{"compound": "thallium zinc oxide Tl₂Zn₂O₃", "space_group": "R32", "method": "r2SCAN+rVV10", "average volume per atom [Å³/atom]": 18.6}
{"compound": "CuThNTe", "space_group": "P4/nmm", "method": "r2SCAN+rVV10", "mass per unit volume [g/cm^3]": 9.09, "decomposition energy ΔEd (compound minus competing phases) [meV/atom]": 10, "cohesive energy of the solid [eV atom⁻¹]": 5.78}
{"compound": "silicon containing 10^17.5 B atoms/cm³ and 10^20 Sn atoms/cm³ as grown in a 10^−6 bar hydrogen ambient at 1200 °C", "method": "VASP (PBEsol)", "remark": "in holes, at the solubility limit", "doping limit in cm⁻³ (log10)": 20.24}
{"compound": "Cu₂O doped to 10^19.6 cm⁻³ with sodium, grown at 1100 °C in 10^−0.5 bar of hydrogen with the anion chemical potential a fraction 1 of the way from the anion-poor to the anion-rich limit, and subsequently annealed at 550 °C", "method": "HSE06 with PBEsol spin-orbit and vibrational shifts", "remark": "hydrogen from H2 or its compound with the anion, whichever gives it the lower chemical potential", "acceptor depth [eV]": 0.145}
{"compound": "potassium cadmium phosphide KCd₄P₃", "space_group": "P4/mmm", "method": "r2SCAN+rVV10", "computed smallest direct gap [eV]": 0.64}
{"compound": "lanthanum rhodium silicide LaRhSi", "space_group": "P2₁3", "system": "(2 0 1) slab", "method": "r2SCAN meta-GGA", "surface formation energy [J/m2]": 1.40}
{"compound": "K₄CO₄", "space_group": "C2/c", "method": "r2SCAN meta-GGA", "average volume per atom [Å³/atom]": 15.6}
{"compound": "Si–O–Si(NH) dimer capped with chlorine on the left and fluorine on the right, at a strain of +2%", "method": "VASP (PBE, half hole)", "ΔBE(O 1s) [eV]": -0.88, "left-atom Si 2p BE shift [eV]": 1.70}